{"compound": "β-Si3N4", "space_group": "P63/m", "system": "substitutional Pt impurity at the Si site, net spin 0 μB at charge -2 and 1 μB at charge -3", "method": "DD-r2SCAN", "remark": "the spin is unsure; such values missed their lab check", "reorganization energy in charge state -2, from the optimized geometry of charge state -3 [eV]": 1.24, "Huang–Rhys factor for lattice relaxation after the charge-state change -3 → -2, evaluated in charge state -2": 38, "effective mode energy in charge state -2, one-dimensional -2/-3 configuration coordinate [meV]": 29, "reorganization energy in charge state -3, from the optimized geometry of charge state -2 [eV]": 1.17, "Huang–Rhys factor for lattice relaxation after the charge-state change -2 → -3, evaluated in charge state -3": 27, "effective mode energy in charge state -3, one-dimensional -2/-3 configuration coordinate [meV]": 38}
{"compound": "baddeleyite-type HfO2", "system": "substitutional Cr impurity at the Hf site, net spin 2 μB at charge +2 and 1 μB at charge +1", "method": "hybrid DFT (HSE06)", "remark": "the same atoms are lower as another defect; from an extrapolated curve; such values missed their lab check", "reorganization energy in charge state +2, from the optimized geometry of charge state +1 [eV]": 1.01, "Huang–Rhys factor for lattice relaxation after the charge-state change +1 → +2, evaluated in charge state +2": 34}
{"compound": "4H-SiC", "space_group": "P63mc", "system": "interstitial Ti, net spin 3 μB at charge +1 and 2 μB at charge 0", "method": "DFT (r2SCAN)", "remark": "the spin is unsure; such values missed their lab check", "reorganization energy in charge state +1, from the optimized geometry of charge state 0 [eV]": 0.25, "Huang–Rhys factor for lattice relaxation after the charge-state change 0 → +1, evaluated in charge state +1": 3.8, "effective mode energy in charge state +1, one-dimensional +1/0 configuration coordinate [meV]": 53, "reorganization energy in charge state 0, from the optimized geometry of charge state +1 [eV]": 0.22, "Huang–Rhys factor for lattice relaxation after the charge-state change +1 → 0, evaluated in charge state 0": 3.4, "effective mode energy in charge state 0, one-dimensional +1/0 configuration coordinate [meV]": 50}
{"compound": "Si", "system": "lattice vacancy paired with Ge on a lattice site, net spin 1 μB at charge +1 and 0 μB at charge 0", "method": "DD-r2SCAN", "remark": "the spin is unsure; a lower electronic state was found; from an extrapolated curve; such values missed their lab check", "reorganization energy in charge state +1, from the optimized geometry of charge state 0 [eV]": 0.32, "Huang–Rhys factor for lattice relaxation after the charge-state change 0 → +1, evaluated in charge state +1": 22}